DFT results

tetragonal LaSc₂In₃ intermetallic [P4/mmm, tetragonal]; GGA-PBEsol; formation energy -0.5 eV/atom
cubic TiRh₂Al intermetallic [Fm-3m, cubic]; LDA; volume 14 Å³/atom
rhombohedral ZnAlInTiO₆ [R3, rhombohedral]; LDA+U; volume 10 Å³/atom
orthorhombic VPt₅ intermetallic [Cmmm, orthorhombic]; PET-OMat-S (machine-learned potential); volume 15 Å³/atom
rhombohedral NaLuPo₂ [R-3m, rhombohedral], +1.6% strain applied along the [11-20] axis; PET-MAD-S 1.6 (machine-learned potential); volume 33 Å³/atom
rhombohedral CsClF₆ [R-3m, rhombohedral], -1% strain applied along the [11-20] axis; r²SCAN; lowest optical phonon at the zone centre (negative if imaginary) 42.30 cm⁻¹; mean electronic relative permittivity 2.324; long-wavelength refractive index (mean over directions) 1.524
cubic Li₂PtIn intermetallic [F-43m, cubic]; r²SCAN; density of states within about 0.2 eV of the Fermi level 0.338 states/eV per atom; mean Fermi velocity 9.203 10⁵ m/s; Drude plasma energy (mean over directions) 7.201 eV; resistivity times mean free path, ρλ (mean over directions) 9.464 10⁻¹⁶ Ω m²
orthorhombic sodium magnesium chloride (Na₂MgCl₄) [Cmmm, orthorhombic]; GGA-PBEsol; volume 24 Å³/atom